We ran r2SCAN+rVV10 on Ga2Ba4Te2S5 in P4/mbm, #127 and found that its splitting of the top two valence bands is 0.00 eV.